First-principles data

Task: estimate the DFT (r2SCAN) result for tetragonal ZrVW2 (space group #123).
Answer: density of states within about 0.2 eV of the Fermi level 1.155 states/eV per atom, mean Fermi velocity 4.290 10⁵ m/s, Drude plasma energy (mean over directions) 6.733 eV, Drude plasma energy (in the basal plane) 7.273 eV, Drude plasma energy (along c) 5.498 eV and resistivity times mean free path, ρλ (mean over directions) 5.941 10⁻¹⁶ Ω m²

Q: What does DFT (r2SCAN) give for L12 NbRu3 ((111) in-plane biaxial strain of -2.4%)?
A: The density of states within about 0.2 eV of the Fermi level is 0.994 states/eV per atom, the mean Fermi velocity is 5.306 10⁵ m/s, the energy relative to the unstrained cell is 33.45 meV/atom and the mean in-plane stress, positive in tension is -16.21 GPa.

Q: What does N12 give for Cs2CaCdSb2 (space group P-4m2)?
A: The elastic Debye temperature is 141.6 K.

Task: estimate the DFT-PBEsol result for tetragonal AgCuHgGeSe4 (space group #82) ((100) in-plane biaxial strain of -0.5%) (remark: without LO-TO splitting).
Answer: highest zone-center phonon frequency 257 cm-1

Task: estimate the hybrid DFT (HSE06) result for FeGa (space group P6/mmm).
Answer: lowest optical phonon at the zone centre (negative if imaginary) 52.54 cm⁻¹

Task: estimate the DFT-PBEsol result for Sc3In3GaN7 (space group R3m).
Answer: hole mass (harmonic mean over directions) 0.467 m_e, shear modulus (Hill average) 119.5 GPa, Young's modulus (Hill average) 298.5 GPa, elastic constant C11 370.8 GPa and elastic constant C12 128.7 GPa

Q: What does DFT (r2SCAN) give for orthorhombic GaAlN2 (space group #59)?
A: The lattice constant a is 2.922 Å, the lattice constant b is 4.128 Å, the lattice constant c is 5.855 Å, the density is 5.865 g/cm³, the mean distance to the nearest neighbour is 2.037 Å and the shortest distance from Al to its first shell of neighbours is 2.019 Å.

Q: What does PET-OMat-S (machine-learned potential) give for tetragonal WNi6Sn (space group #123)?
A: The lowest optical phonon at the zone centre (negative if imaginary) is 105.3 cm⁻¹.

Task: estimate the DFT-PBEsol result for tetragonal Sc4IrAu (space group #123).
Answer: density 7.873 g/cm³, mean distance to the nearest neighbour 2.828 Å, lattice constant a 3.168 Å, lattice constant c 11.96 Å and mean distance from the Sc site to its first shell of neighbours 3.129 Å

Q: What does DFT (r2SCAN) give for tetragonal strontium molybdate ((001) in-plane biaxial strain of +0.75%)?
A: The energy relative to the unstrained cell is 0.730 meV/atom and the mean in-plane stress, positive in tension is 1.049 GPa.

Q: What does optB88-vdW give for trigonal TaWS2Se2 (space group #156)?
A: The volume is 21 Å³/atom.

Q: What does DFT (LDA) give for monoclinic Sn2S3 (tin sesquisulfide) (space group #12)?
A: The formation energy is -0.5 eV/atom.
Experimentally, Sn2S3 (orthorhombic, Pnma) has a formation enthalpy of -0.5464 eV/atom (298 K).